First-principles data

compound  space group  case  method  lattice constant a [Å]  lattice constant b [Å]  lattice constant c [Å]  density [g/cm³]  mean distance to the nearest neighbour [Å]  shortest distance from Hf to its first shell of neighbours [Å]
HfV2Ta6C6  No. 71  under biaxial strain of -3.6% in the (010) plane  r²SCAN  4.273  9.437  8.970  13.21  2.098  2.189